{"formula": "CaPt₂AuSi", "sg": "P4/nmm, #129", "xc": "r2SCAN", "net magnetization [Bohr magnetons per atom]": 0.00}
{"formula": "Cs₄CoFe₃O₈", "sg": "P1, #1", "xc": "r2SCAN+U", "maximum local magnetic moment [μB]": 3.67, "magnetic polarization J [T]": 0.04, "E(lowest non-FM order) − E(FM) [meV per magnetic atom]": -350}